Calculated properties

crystal & space group & case & functional & remark & result \\
\hline
a shorted capacitor of polar (Pca21) Hf0.5Zr0.5O2 (111) between Ru(0001) electrodes & - & 6 cation planes thick, ordered alloy, hcp Ru strained to fit the film, abrupt single-domain model, polarization counted from cubic fluorite, polarized from bottom to top, with one added O atom just above cation plane 1 from the bottom (by its place in the cubic fluorite), one per 45 Å², neutral cell, planes counted from the interface that the polarization points away from & r2SCAN+rVV10 & not checked against measurements; the defect is spread over several sites & defect-induced band shift relative to the Fermi level in cation plane 1 0.30 eV; defect-induced band shift relative to the Fermi level in cation plane 2 0.38 eV; defect-induced band shift relative to the Fermi level in cation plane 3 0.43 eV; defect-induced band shift relative to the Fermi level in cation plane 4 0.29 eV; defect-induced band shift relative to the Fermi level in cation plane 5 0.16 eV; defect-induced band shift relative to the Fermi level in cation plane 6 0.04 eV \\
tetragonal polymorph of Hf0.5Zr0.5O2 (P42/nmc) & - & zero stress, one Hf16Zr16O64 special quasirandom structure (SQS) & DFT-LDA & the same calculation in r2SCAN+rVV10 missed its lab check; functionals disagree widely & mean static permittivity (at fixed strain) 46.2; lowest principal static permittivity (at fixed strain) 19.2; middle principal static permittivity (at fixed strain) 59.3; highest principal static permittivity (at fixed strain) 60.1 \\
the gas-phase dissociative ionization e⁻ + WSCl3 → WCl3 + S⁺ + 2 e⁻ & - & - & B2GP-PLYP-D3(BJ)//ωB97X-D3(BJ) & not checked against measurements & thermochemical threshold energy at 0 K 15.53 eV \\
gas-phase dissociation dmp → (CH3)2NCH2CHCH2 + H & - & parent molecule: 3-dimethylaminopropyl radical & B2GP-PLYP-D3(BJ)//ωB97X-D3(BJ) & not checked against measurements & bond dissociation energy at 0 K 1.37 eV \\
α-Al2O3 & R-3c & K-on-Al substitution, charge state -2, off-center K, free-carrier scattering neglected, defect concentration 1×10²⁰ cm⁻³, directionally averaged & HSE06 (partly with r2SCAN force constants) + T-matrix and Boltzmann transport & the same calculation in r2SCAN missed its lab check on dopants that give free carriers & lattice thermal conductivity at 300 K (with only the defect's mass change) 36.7 W/(m K) \\
cubic BN & F-43m & As interstitial defect, -1 charge state, 1 × 10²⁰ defects per cm³, at 300 K within the relaxation time approximation, excluding scattering by free carriers & PBEsol (partly with r2SCAN force constants) + T-matrix and Boltzmann transport & the same calculation in r2SCAN missed its lab check on dopants that give free carriers; the defect's scattering is probably a little low; from a small supercell, whose images affect the defect strongly & phonon frequency (below which 50% of the heat is carried) 5.7 THz; phonon mean free path (below which 50% of the heat is carried) 140 nm \\
free-standing ZrO2 slab (parent phase: polar orthorhombic Pca21, orientation: (111), cation layers: 3) & - & polar axis along c, bare slab, optimized in-plane lattice constants, areas and face labels from the as-cut cell and its polarization & r2SCAN+rVV10 & not checked against measurements; the film left that phase as it relaxed, and what it became depends on the search & spacing between cation layers 1 and 2 (counted from the polarization's positive face) 3.203 Å; spacing between cation layers 2 and 3 (counted from the polarization's positive face) 3.203 Å \\
clean ruthenium (0001) surface & - & reaction HfCpCl3 → Hf(C5H5)Cl2* + Cl* (HfCpCl3 = trichloro(cyclopentadienyl)hafnium) at a full inhibitor layer of acetylacetone (enol) (bound by Hacac → C5H7O2* + ½ H2; 2.5 per nm²), simulation cell cross-section 1.57 nm² & optB88-vdW//r2SCAN+rVV10 & not checked against measurements; the inhibitors move aside, over an unknown barrier; the top may be a constrained point on the way into the layer & transition-state energy (relative to the separated reactants) 0.34 eV; shift of the transition-state energy by the inhibitor (inhibited less uninhibited surface, each at its best site) 2.63 eV \\
the aqueous cleavage of the Si-N bond of Si(OH)3-NH2 (a cluster model of silicon nitride) by acid hydrolysis with H3O⁺ & - & 4 further explicit waters, etchant at 1 mol/L, associative path & r2SCAN-D4/SMD//B3LYP-D4 & this method missed its lab check; ωB97M-V's Si-N barriers are far below those from measured etch rates & Gibbs energy barrier at 25 °C (largest rise from the reactants or any minimum reached first) 23.9 kJ/mol; log10 of the Eyring rate per bond in s⁻¹ (25 °C, 1 mol/L of etchant) 8.6 \\
clean platinum (111) surface & - & reaction MoO2Cl2 → MoO2Cl* + Cl* at a full inhibitor layer of ethanol (bound by EtOH → C2H5O* + ½ H2; 4.2 per nm²), less one molecule per cell,, simulation cell cross-section 1.67 nm² & r2SCAN+rVV10 & not checked against measurements & reaction energy (from the separated reactants to the adsorbed products) -1.35 eV \\
bare HfO2(001) (monoclinic, rearranged, 8.5 HF adsorbed per nm²) & - & removal of one surface atom as H2O(g), 1.05 nm^2 surface supercell & rev-vdW-DF2//r2SCAN+rVV10 & not checked against measurements; a rebuilt layer, which a real surface needn't reach; an upper bound & removal energy (at the easiest site found, with any ligands taken from the surface) 0.78 eV \\
methylated amorphous SiO2 (a model of SiOCH), with 2.8 Si-CH3 and 1.4 OH per nm² & - & reaction O-H* + Ta(NtBu)(NMe2)3 → O-Ta(NtBu)(NMe2)2* + HNMe2 (Ta(NtBu)(NMe2)3 = (tert-butylimido)tris(dimethylamido)tantalum), 1.45 nm² cell, gas at 10 Pa & transition-state theory on r2SCAN+rVV10 & not checked against measurements; an upper limit; one patch of a glass that a learned potential made; the slab may have a lower form & Arrhenius activation energy of desorption of the gaseous product (250 °C) 0.54 eV; log10 of the prefactor of desorption of the gaseous product in s⁻¹ (250 °C) 18.2; log10 of the rate constant of desorption of the gaseous product in s⁻¹ (250 °C) 13.0 \\
gaseous SO2Cl⁺ & - & cation of: chlorodioxosulfur & ωB97M-V//ωB97X-D3(BJ) & - & ground-state spin multiplicity 1 \\
single Ag-for-Co substitution 4.3 Å under the mixed Co–Si termination of CoSi(100) & - & - & RPBE on rescaled rev-vdW-DF2 geometries & the same calculation in rev-vdW-DF2 missed its lab check on pure metals; the clean slab may be magnetic & substitution energy (Ag taken from solid Ag, Co returned to ferromagnetic solid Co) 2.90 eV \\
cubic ZnCu2Zr3 & Fd-3m & crystal structure from r2SCAN & LAK + Boltzmann transport with a constant relaxation time & the same calculation in r2SCAN missed its lab check on Hall coefficients for a constant mean free path & ordinary weak-field Hall coefficient at 295 K (negative if electron-like) -2.45 ×10⁻¹⁰ m³/C \\
lanthanum- and gadolinium-doped Pca2_1 HfO2 with the two dopants on 6.25% and 6.25% of the cation sites respectively and 3.12% of the O sites vacant for charge compensation & - & no applied stress, one quasirandom Hf28La2Gd2O62 supercell, single-domain homogeneous reversal by way of the T phase (P4_2/nmc) & r2SCAN+rVV10 & includes an atom's hop to another site & mean travel of the anions relative to the cations 0.413 Å; effective charge of an anion over its travel -1.98 e \\